According to PBE+D3(BJ), selenium monosulfide (C2, no. 5) (33% unlike-species pairs, C2 ordering) has a density of 3.836 g/cm³, a mean distance to the nearest neighbour of 2.205 Å, a lattice constant a of 11.88 Å and a β of the conventional cell of 126.7 °. Experimentally, SeS (phase not stated) has a density of 3.056 g/cm³ (273 K). At the PBEsol level, AuBiS2 (P3m1) (remark: doubtful) shows a density of 7.498 g/cm³ and a lattice constant a of 4.168 Å. At the PBE+D3(BJ) level, CdCl2 (P-3m1) shows a density of 4.034 g/cm³, a mean distance to the nearest neighbour of 2.657 Å, a lattice constant a of 3.861 Å, a lattice constant c of 17.53 Å and a mean distance from the Cl site to its 3 nearest neighbours of 2.657 Å. In experiments on CdCl2 (C19, R-3m), the density is 4.047 g/cm³. At the PBEsol level, ZrYAg6 (R-3m) shows a density of 9.214 g/cm³, a mean distance to the nearest neighbour of 2.837 Å, a lattice constant a of 4.720 Å, a lattice constant c of 23.19 Å and a mean distance from the Zr site to its 8 nearest neighbours of 2.863 Å. According to PBEsol, TaP₄ (P4/mmm, no. 123) has a density of 6.190 g/cm³, a mean distance to the nearest neighbour of 2.296 Å, a lattice constant a of 5.070 Å, a lattice constant c of 3.182 Å and a mean distance from the P site to its 5 nearest neighbours of 2.485 Å. According to PBE, bismuth niobate (P4̄m2, no. 115) has a density of 7.891 g/cm³, a mean distance to the nearest neighbour of 2.130 Å, a lattice constant a of 3.609 Å, a lattice constant c of 5.912 Å and a mean distance from the Nb site to its 4 nearest neighbours of 1.995 Å. Measurements on BiNbO4 (phase not stated) find a density of 7.297 g/cm³ (from XRD lattice parameters). According to PBE, Mg2AuAgZn2 (P-6m2) has a density of 7.579 g/cm³, a mean distance to the nearest neighbour of 2.731 Å, a lattice constant a of 4.527 Å, a lattice constant c of 5.977 Å and a mean distance from the Mg site to its 14 nearest neighbours of 3.008 Å. According to rev-vdW-DF2, AlSb₂PTe₅ (P3m1, no. 156) has a density of 6.017 g/cm³, a mean distance to the nearest neighbour of 2.939 Å, a lattice constant a of 4.210 Å, a lattice constant c of 16.89 Å and a mean distance from the P site to its 6 nearest neighbours of 2.896 Å. According to PBEsol, V₂InAgO₆ (P4/mmm, no. 123) has a density of 6.547 g/cm³, a mean distance to the nearest neighbour of 2.027 Å, a lattice constant a of 3.758 Å, a lattice constant c of 7.554 Å and a mean distance from the Ag site to its 12 nearest neighbours of 2.687 Å. According to PBEsol, GaLu3O6 (R3) has a density of 9.416 g/cm³, a mean distance to the nearest neighbour of 2.067 Å, a lattice constant a of 5.435 Å and a lattice constant c of 14.28 Å. At the PBE+D3(BJ) level, TaGaTe₄ (P2/m, no. 10) shows a density of 7.754 g/cm³, a mean distance to the nearest neighbour of 2.780 Å, a lattice constant a of 6.243 Å, a lattice constant b of 3.652 Å, a lattice constant c of 7.154 Å and a β of the conventional cell of 92.07 °. At the PBE level, Pb₂GeS₂Se (P3m1, no. 156) shows a density of 6.733 g/cm³, a mean distance to the nearest neighbour of 2.840 Å, a lattice constant a of 4.151 Å, a lattice constant c of 10.41 Å and a mean distance from the Ge site to its 6 nearest neighbours of 2.850 Å.